According to r²SCAN, AlB3N3Sb (R3m, no. 160) (at the lattice parameters of AlB3N3As) has a mean nearest-neighbour distance of 1.585 angstrom and a ⟨d_NN⟩ (Sb site, 3-fold coordination) of 2.124 angstrom.
According to r²SCAN, LaCO3F (P-62m, no. 189) (+1.2% shear deformation between [0001] and [11-20]) has a mean nearest-neighbour distance of 1.654 angstrom, a shortest F–neighbor distance in the first coordination shell of 2.373 angstrom and a maximum distance from F to its first-shell neighbors of 2.666 angstrom.
At the r²SCAN level, TaZr2MoP4 (Pmm2, no. 25) (at the lattice parameters of TaNb2MoP4) shows a mean nearest-neighbour distance of 2.498 angstrom and a ⟨d_NN⟩ (Zr site, 6-fold coordination) of 2.564 angstrom.
According to HSE06, Rb2BaCd2O4 (C2/m, no. 12) (at the lattice parameters of Cs2BaCd2O4) has a mean nearest-neighbour distance of 2.368 angstrom and a ⟨d_NN⟩ (Rb site, 5-fold coordination) of 3.061 angstrom.
At the HSE06 level, Sc6WO12 (R-3) (+1.8% shear strain between [1-100] and [0001]) shows a mean nearest-neighbour distance of 1.989 angstrom, a shortest O–neighbor distance in the first coordination shell of 1.906 angstrom and a maximum distance from O to its first-shell neighbors of 2.218 angstrom.
At the r²SCAN level, InGa2NAs2 (Imm2, no. 44) (+2.25% shear deformation between [100] and [001]) shows a mean nearest-neighbour distance of 2.277 angstrom, a shortest N–neighbor distance in the first coordination shell of 2.104 angstrom and a maximum distance from N to its first-shell neighbors of 2.241 angstrom.
At the r²SCAN+rVV10 level, SnBi4S7 (P-3m1) (+2.4% uniaxial strain along [11-20], other dimensions held) shows a mean nearest-neighbour distance of 2.783 angstrom, a shortest S–neighbor distance in the first coordination shell of 2.719 angstrom and a maximum distance from S to its first-shell neighbors of 3.008 angstrom.
According to r²SCAN, Pb2CdS3 (Immm, no. 71) ((001) biaxial strain, ε_∥ = +4.5%, ε_⊥ = 0) has a mean nearest-neighbour distance of 2.863 angstrom, a shortest Cd–neighbor distance in the first coordination shell of 2.793 angstrom and a maximum distance from Cd to its first-shell neighbors of 3.081 angstrom.
According to GGA-PBEsol, MgLuYAl (F-43m, no. 216) (at the lattice parameters of MgLaYAl) has a mean nearest-neighbour distance of 3.232 angstrom and a ⟨d_NN⟩ (Lu site, 8-fold coordination) of 3.232 angstrom.
According to r²SCAN, SrIrAl4Si2 (P4/mmm, no. 123) (at the lattice parameters of CaIrAl4Si2) has a mean nearest-neighbour distance of 2.555 angstrom and a ⟨d_NN⟩ (Sr site, 16-fold coordination) of 3.318 angstrom.
According to r²SCAN, LaAg2Al2 (I4/mmm, no. 139) ((110) biaxial strain, ε_∥ = +1.5%, ε_⊥ = 0) has a mean nearest-neighbour distance of 2.796 angstrom, a shortest Ag–neighbor distance in the first coordination shell of 2.655 angstrom and a maximum distance from Ag to its first-shell neighbors of 2.655 angstrom.
According to GGA-PBEsol, YGaCO (R-3m, no. 166) (at the lattice parameters of YAlCO) has a mean nearest-neighbour distance of 2.073 angstrom and a mean first-shell distance ⟨R⟩ for the Ga site of 1.912 angstrom.